{"formula": "BiIrF8", "sg": "P21/m, #11", "xc": "r2SCAN+rVV10", "DOS effective mass m_d* of the conduction band [m₀]": 27, "electron effective density of states (Nc) at 300 K [per cm³]": 3.4e+21, "energy separation to the next conduction band of the same spin [eV]": 0.04, "valence-band hole effective mass [m₀]": 14, "m_h* (DOS) [m₀]": 14, "300 K effective density of valence-band states N_V [per cm³]": 1.3e+21}
{"formula": "Ba2ScP2", "sg": "Ibam, #72", "xc": "r2SCAN+rVV10", "shear modulus G [GPa]": 18.4, "E-modulus [GPa]": 48.9, "Poisson's ratio": 0.32, "calculated density [g/cc]": 4.21, "B [GPa]": 46.2, "elastic anisotropy index Aᵁ": 0.47}
{"formula": "Mg3Cu4Ga4", "sg": "Immm, #71", "xc": "r2SCAN meta-GGA", "electric field gradient (EFG) V_zz at gallium nuclei [×10²¹ V/m²]": -3.71, "η_Q(Ga)": 0.56, "absolute value of the nuclear quadrupole coupling constant of gallium [MHz]": 15.4, "position of the highest-frequency peak in the gallium NQR spectrum [MHz]": 8.06}
{"formula": "KTlNbCl6", "sg": "P-31c, #163", "xc": "r2SCAN+rVV10", "niobium site moment [μB]": 0.64}
{"formula": "MnU2N3", "sg": "Immm, #71", "xc": "r2SCAN meta-GGA", "interband contribution to ε_2 at 3 eV": 7.6, "interband contribution to ε_2 at 5 eV": 8.7}
{"formula": "LaAu2Zn4", "sg": "P42/mnm, #136", "xc": "r2SCAN meta-GGA", "average atomic basin volume of lanthanum from Bader analysis [Å^3]": 21.6, "average atomic basin volume of gold from Bader analysis [Å^3]": 24.7, "average atomic basin volume of zinc from Bader analysis [Å^3]": 14.8}
{"formula": "Y2ZrPd5Al2", "sg": "P4/mbm, #127", "xc": "r2SCAN meta-GGA", "average volume per atom [A^3/atom]": 18}
{"formula": "MgZr3", "sg": "I4/mmm, #139", "xc": "r2SCAN meta-GGA", "distance between the nearest magnesium and zirconium atoms [Å]": 3.16, "nearest-neighbour spacing d(Zr–Zr) [Å]": 3.16}
{"formula": "ScMoGe", "sg": "Pnma, #62", "xc": "r2SCAN meta-GGA", "product of resistivity and electron mean free path along the least favourable axis [×10⁻¹⁶ Ω m²]": 34.2}
{"formula": "CaHPO3·H2O", "sg": "P21/c, #14", "xc": "r2SCAN+rVV10", "formation energy per atom [eV/atom]": -2.0}
{"formula": "manganese monoselenide", "sg": "R-3m, #166", "xc": "r2SCAN meta-GGA", "VB1–VB2 splitting in the spin channel of the VBM [eV]": 0.00}
{"formula": "C6H15Cl3N3P3", "sg": "P-1, #2", "xc": "r2SCAN+rVV10", "energy offset between the first and second valence bands [eV]": 0.04}
{"formula": "L12 Pd3Pt", "xc": "r2SCAN meta-GGA", "interband contribution to ε_2 at 0.5 eV": 73, "interband contribution to ε_2 at 0.75 eV": 56, "interband contribution to ε_2 at 1 eV": 44, "interband contribution to ε_2 at 1.25 eV": 36, "interband contribution to ε_2 at 1.5 eV": 31, "interband contribution to ε_2 at 2 eV": 18}
{"formula": "K3ErY2Se6", "sg": "C2/m, #12", "xc": "r2SCAN+rVV10", "remark": "4f levels left out", "computed band gap [eV]": 2.3}
{"formula": "Fe3NiRh6", "sg": "P21/m, #11", "xc": "r2SCAN meta-GGA", "average volume per atom [A^3/atom]": 13}
{"formula": "BaLaCuS3", "sg": "Cmcm", "xc": "r2SCAN+rVV10 shifted to the HSE06 gap", "index of refraction along a at a wavelength of 589 nm": 2.59, "real part of the refractive index for E ∥ b at 589 nm": 2.49, "n (E ∥ c, λ = 589 nm)": 2.58}
{"formula": "K2LaPaTe4", "sg": "P2/m", "xc": "r2SCAN+rVV10", "electric field gradient (EFG) V_zz at lanthanum nuclei [×10²¹ V/m²]": 1.46, "η_Q(La)": 0.76, "absolute value of the nuclear quadrupole coupling constant of lanthanum [MHz]": 7.29, "position of the highest-frequency peak in the lanthanum NQR spectrum [MHz]": 1.47}
{"formula": "rhodium(III) oxide hydroxide", "sg": "Pmn21, #31", "xc": "r2SCAN shifted to the HSE06 gap", "long-wavelength limit of the optical refractive index n_∞": 2.65, "high-frequency relative permittivity": 7.03, "refractive index n (λ = 589 nm)": 2.85, "birefringence Δn at long wavelengths": 0.120, "birefringence at 589 nm": 0.172, "reciprocal dispersive power": 9.8}
{"formula": "Li2PaI6", "sg": "P-31c, #163", "xc": "r2SCAN+rVV10", "average volume per atom [A^3/atom]": 36}
{"formula": "La4Rh3Ga", "sg": "Pmm2, #25", "xc": "r2SCAN meta-GGA", "distance between the nearest rhodium and gallium atoms [Å]": 2.63, "distance between the nearest lanthanum and rhodium atoms [Å]": 2.76}
{"formula": "LiCuSnO4", "sg": "C2/m", "xc": "HSE06 hybrid DFT", "computed lowest direct bandgap [eV]": 2.55, "computed E_g (with SOC) [eV]": 2.36}
{"formula": "Rh2In2Ga", "sg": "P4/mbm, #127", "xc": "r2SCAN meta-GGA", "formation energy per atom [eV/atom]": -0.5}
{"formula": "Li4Sc3AlSe8", "sg": "R-3m, #166", "xc": "r2SCAN meta-GGA", "E_hull [meV atom⁻¹]": 41, "cohesion energy [eV/atom]": 4.29, "calculated density [g/cc]": 4.22}
{"formula": "TbCOB", "sg": "Cm, #8", "xc": "r2SCAN meta-GGA", "bulk modulus divided by modulus of rigidity": 2.46, "compressional wave velocity [km s⁻¹]": 6.66, "speed of sound (transverse waves) [km s⁻¹]": 3.42, "mean sound speed [km s⁻¹]": 3.83, "T_Debye [K]": 493, "lower limit of lattice thermal conductivity [W/(m K)]": 1.4}